DFT results

Zinc on the gallium site neighboring the hydrogen interstitial (Zn(Ga)–H(i)) in monoclinic Ga2O3 (charge 0, on the Ga site with 4 O at 1.84 to 1.87 Å) was studied in r2SCAN, where its Q_O (Bader, single atom at r = 1.1 Å from the defect centre) equals -1.32 e, its Q_O (Bader, single atom at r = 2.0 Å from the defect centre) equals -1.30 e, its average Bader charge of 2 O atoms 2.4 Å from the defect center equals -1.29 e, its Q_Ga (Bader, single atom at r = 2.5 Å from the defect centre) equals 1.91 e, its Q_Ga (Bader, single atom at r = 2.8 Å from the defect centre) equals 1.99 e and its Q_O (Bader, single atom at r = 2.8 Å from the defect centre) equals -1.28 e.
A surface O atom (bonded to O and 3 Al; 3.6 Å below the adsorbate-free surface's top heavy atom) beside reacted XeF2 (split into Xe (with no bond to the surface) and 2 × F (on Al)) on F/a-Al2O3 at 7.2 F atoms nm⁻² (coverage 0.90 per nm²) was studied in r2SCAN on r2SCAN+rVV10 geometries (remark: one small patch, and a learned potential made the glass; the surface is metastable, as it has a lower form; other products may be lower), where its atoms-in-molecules (AIM) charge on O in the ground state equals -0.93 e.
Magnesium on the hafnium site (Mg(Hf)) in m-HfO2 (charge 0, atom: O with 1 O at 1.50 Å, 1 Mg at 2.06 Å and 1 Hf at 2.19 Å, 2.1 Å from the defect) was studied in r2SCAN, where its QTAIM atomic charge of O in the ground state equals -0.74 e and its defect-induced change in the Bader charge on oxygen equals 0.55 e.
Within r2SCAN on r2SCAN+rVV10 geometries, an O atom (in O2; bonded to O, and to C of the surface) of reacted O3 (split into CH3O (with CH3 from the slab, with no bond to the surface) and O2 (on C and Si)) on amorphous SiO2 with 4.1 Si-CH3 per nm² (coverage 0.69 per nm²) (remark: one small patch, and a learned potential made the glass; other products may be lower) is found to have an atoms-in-molecules (AIM) charge on O in the ground state of -0.57 e.
Tungsten on the indium site neighboring a zinc-site vacancy (W(In)–V(Zn)) in InGaZnO4 (P2/m, #10) (Ga and Zn ordered in rows, charge +1, on the In site with 6 O at 2.17 to 2.23 Å) was studied in r2SCAN, where its Q_O (Bader, single atom at r = 1.1 Å from the defect centre) equals -1.06 e, its Q_O (Bader, single atom at r = 1.5 Å from the defect centre) equals -1.17 e, its average Bader charge of 2 O atoms 2.6 Å from the defect center equals -1.19 e, its Q_Zn (Bader, single atom at r = 2.9 Å from the defect centre) equals 1.35 e, its Q_Ga (Bader, single atom at r = 2.9 Å from the defect centre) equals 1.94 e and its Q_O (Bader, single atom at r = 3.0 Å from the defect centre) equals -1.25 e.
An O atom (bonded to 1 H at 1.00 Å and 3 Al at 1.91 to 2.09 Å; bonded to the added H; 3.5 Å into the amorphous Al2O3 from the electrode's outer plane) at interstitial H (2.5 Å into the amorphous Al2O3 from the electrode's outer plane) in a stack of amorphous Al2O3 film with TiN(001) top and bottom electrodes and 5.2 × 10¹⁴ cm⁻² of extra oxygen was studied in r2SCAN (remark: one small model of the interface; the stack has a lower, rebuilt form), where its oxygen net charge from Bader partitioning of the ground-state density equals -1.54 e and its electron gain Δn at the core-hole site (bands within ~1 eV of EF) equals 0.00.
Within r2SCAN on r2SCAN+rVV10 geometries, a surface O atom (bonded to H and Zn, and to Zn of the adsorbate; donating an H bond to O; 0.5 Å above the adsorbate-free surface's top heavy atom) beside the adsorbed product of the step O-ZnEt* + H2O → O-Zn(OH)* + C2H6 (earlier: ZnEt2 binds at O-H and loses Et as C2H6) on hydroxylated wz-ZnO(0001) (5.6 μ-OH nm⁻²) (coverage 0.92 per nm²) (remark: the slab has an unscreened polarization field; the product may have lower forms) is found to have an atoms-in-molecules (AIM) charge on O in the ground state of -1.31 e and a Bader charge on O in the core-hole state, including the charge of the hole of -0.86 e.
Within r2SCAN, an O atom (bonded to 2 Mo at 2.15 to 2.27 Å and 2 Hf at 2.17 to 2.21 Å; 1.6 Å into the monoclinic HfO2(010) from the electrode's outer plane) in a stack of monoclinic HfO2(010) between Mo(110) electrodes (remark: one small model of the interface) is found to have an oxygen net charge from Bader partitioning of the ground-state density of -1.33 e and an electron gain Δn at the core-hole site (bands within ~1 eV of EF) of -0.02.
An O atom (in C5MoO5; bonded to C; 2.7 Å above the adsorbate-free surface's top heavy atom; one of 4 alike) of the adsorbed product of the step Mo(CO)6 → Mo(CO)5* + CO on β-Si3N4(0001) with 6.0 NH2 and 6.0 NH per nm² (coverage 0.67 per nm²) was studied in r2SCAN on r2SCAN+rVV10 geometries (remark: the product may have lower forms), where its atoms-in-molecules (AIM) charge on O in the ground state equals -1.16 e, its Bader charge on O in the core-hole state, including the charge of the hole equals -0.70 e, its number of electrons gained by the adsorbate on core-hole formation from Bader analysis, which overestimates the charge transfer equals 0.12 and its initial-state ΔBE(O 1s) range across like atoms (max − min) equals 0.19 eV.
Within r2SCAN on r2SCAN+rVV10 geometries, an O atom (bonded to C and Hf, and to Ru of the surface; one of 3 alike) of intact adsorbed Hf(OMe)4 on clean (0001) surface of ruthenium (coverage 0.99 per nm²) is found to have an atoms-in-molecules (AIM) charge on O in the ground state of -1.19 e, a Bader charge on O in the core-hole state, including the charge of the hole of -0.74 e, a number of electrons gained by the adsorbate on core-hole formation from Bader analysis, which overestimates the charge transfer of 0.55 and an initial-state ΔBE(O 1s) range across like atoms (max − min) of 0.30 eV.
An O atom (in ClMoO2; bonded to Mo, and to La of the surface; one of 2 alike) of the adsorbed product of the step MoO2Cl2 → MoO2Cl* + Cl* on bare (0001)-oriented slab of hexagonal La2O3 (coverage 0.83 per nm²) was studied in r2SCAN on r2SCAN+rVV10 geometries (remark: the product may have lower forms), where its atoms-in-molecules (AIM) charge on O in the ground state equals -1.00 e and its initial-state ΔBE(O 1s) range across like atoms (max − min) equals 0.11 eV.
Within r2SCAN, Rh on Hf's site in HfZrO4 (Pc) (polar orthorhombic phase, Hf and Zr in alternate (001) planes, charge -1) is found to have an average Bader charge of 3 O atoms 2.0 Å from the defect center of -1.19 e, an average Bader charge of 2 O atoms 2.1 Å from the defect center of -1.23 e, a Q_O (Bader, single atom at r = 2.3 Å from the defect centre) of -1.28 e, a Q_O (Bader, single atom at r = 2.9 Å from the defect centre) of -1.27 e, a Q_Zr (Bader, single atom at r = 3.1 Å from the defect centre) of 2.66 e and a Q_O (Bader, single atom at r = 3.3 Å from the defect centre) of -1.31 e.
An O atom (in ClMoO2; bonded to Mo; one of 2 alike) of the adsorbed product of the step O-H* + MoO2Cl2 → O-MoO2Cl* + HCl on Si(100)-(2×1) with every dimer capped by one OH and one H, the OH groups aligned on one side of the row (coverage 0.85 per nm²) was studied in r2SCAN on r2SCAN+rVV10 geometries (remark: the product may have lower forms), where its atoms-in-molecules (AIM) charge on O in the ground state equals -0.79 e.
P on Si's site in ZrSiO4 (I41/amd) (charge +1, atom: O with 1 P at 1.54 Å and 2 Zr at 2.23 to 2.36 Å, 1.5 Å from the defect) was studied in r2SCAN, where its QTAIM atomic charge of O in the ground state equals -1.49 e and its defect-induced change in the Bader charge on oxygen equals -0.01 e.
Within r2SCAN, nitrogen on the oxygen site neighboring an oxygen-site vacancy (N(O)–V(O)) in Cu2O (Pn-3m, #224) (charge -1, atom: O with 4 Cu at 1.84 to 1.95 Å, 3.4 Å from the defect) (remark: the vacancy's electrons may be shared out unevenly) is found to have a QTAIM atomic charge of O in the ground state of -1.11 e and a defect-induced change in the Bader charge on oxygen of -0.01 e.
Within r2SCAN, tin on the magnesium site (Sn(Mg)) in MgO (charge +2, atom: O with 1 Sn at 2.07 Å and 5 Mg at 2.16 to 2.19 Å, 2.1 Å from the defect) is found to have a QTAIM atomic charge of O in the ground state of -1.55 e and a defect-induced change in the Bader charge on oxygen of 0.12 e.
An O atom (bonded to C and Hf, and to Cu of the surface; one of 2 alike) of intact adsorbed Hf(OMe)4 on clean (111) surface of copper (coverage 1.14 per nm²) was studied in r2SCAN on r2SCAN+rVV10 geometries, where its atoms-in-molecules (AIM) charge on O in the ground state equals -1.22 e, its Bader charge on O in the core-hole state, including the charge of the hole equals -0.75 e and its number of electrons gained by the adsorbate on core-hole formation from Bader analysis, which overestimates the charge transfer equals 0.45.